According to r2SCAN+rVV10, the reaction [C2H5O]* + MoOCl4 → Cl* + [C2H5O]MoOCl3 at a full inhibitor layer of ethanol (bound by EtOH → C2H5O* + ½ H2; 6.7 per nm²) on pristine TiN(100) (lateral cell area: 1.78 nm²) (remark: not checked against measurements; from a constrained structure, not a true saddle; the adsorbed precursor is ionized, so this holds only at about one per cell) has an activation energy from the adsorbed state of 1.89 eV. At the r2SCAN meta-GGA level, wurtzite-type Al0.75Sc0.25N with lanthanum substituted on 8.33% of the cation sites ((0001) growth plane, +2% biaxial strain, one quasi-random Al32Sc12La4N48 simulation cell, free of domain walls) (remark: the same calculation in r2SCAN+rVV10 missed its lab check) shows a clamped-film piezoelectric coefficient d33,f along the film normal of 13.38 pm/V. According to r2SCAN with semicore states, an O atom (bonded to 2 Ga and 1 Zn at 1.80 to 1.92 Å) in amorphous InGaZnO_x (In/Ga/Zn molar ratio 2/2/1) (defect-free quenched configuration #7) (remark: such values missed their lab check; a learned potential made the glass) has a ¹⁷O quadrupolar coupling constant C_Q of 4.98 MHz. At the transition-state theory on optB88-vdW//r2SCAN+rVV10 level, the reaction Ru(EtCp)2 → C14H17Ru* + H* (by C-H scission; Ru(EtCp)2 = bis(ethylcyclopentadienyl)ruthenium) at a full inhibitor layer of benzaldehyde (bound by benzaldehyde → C7H5O* + ½ H2; 2.5 per nm²), less one molecule per cell, on pristine Ru(0001) (1.57 nm² slab cell, gas phase at 10 Pa) (remark: not checked against measurements; with estimated vibrations) shows a kB T² d ln k/dT for the reaction from the adsorbed state at 250 °C of 0.62 eV, a log10 of the surface reaction rate constant relative to the adsorbed state, k in s⁻¹, T = 250 °C of 6.8, a decadic logarithm of the reverse reaction rate constant, k in s⁻¹, at 250 °C of 8.7 and a decadic logarithm of the reaction probability per incident molecule at 250 °C of -0.1. According to r2SCAN with semicore states, an O atom (bonded to 4 Zn at 1.91 to 2.03 Å) in amorphous In-Zn oxide (In:Zn = 1:1) (defect-free, quenched sample 1) (remark: such values missed their lab check; a learned potential made the glass) has a ¹⁷O quadrupolar coupling constant C_Q of 1.15 MHz. According to rev-vdW-DF2, CH2N adsorbed on Ru/Si-terminated CsCl-type RuSi(110) has an adsorbate net charge from Bader charge analysis of -1.03 e, a work function shift on adsorption at 1 adsorbate per 0.97 nm² of -0.38 eV and a maximum harmonic vibrational wavenumber of the adsorbate of 3100 cm^-1. According to ωB97M-V//ωB97X-D3(BJ), the gas-phase ligand exchange MoO2I2 + AlCl3 → MoO2ClI + AlCl2I (remark: not checked against measurements) has an enthalpy change from reactants to products at 298 K of 11.5 kJ/mol, a ΔrG(100 °C, 1 bar) of 5.3 kJ/mol, a ΔrG(200 °C, 1 bar) of 3.6 kJ/mol, a ΔrG(300 °C, 1 bar) of 1.9 kJ/mol and a ΔrG(400 °C, 1 bar) of 0.2 kJ/mol. At the r2SCAN meta-GGA level, one N atom replacing one O atom in a-InGaZnO4 (charge -1, as a nitride ion, with N bonded to Ga at 1.87 Å, Zn at 2.00 Å, Zn at 2.01 Å, In at 2.10 Å) (remark: a learned potential made the glass) shows a harmonic wavenumber of the highest localised defect vibration (host immobilised) of 673 cm^-1 and a Bader charge q_Bader of that N of -1.57 e.